DFT results

Nb6RhAu (Pm-3, #200) by BLYP → mean atomic volume 18 Å³ per atom
ordered Si0.5Sn0.5 (R-3m, #166) by optPBE-vdW → mean atomic volume 28 Å³ per atom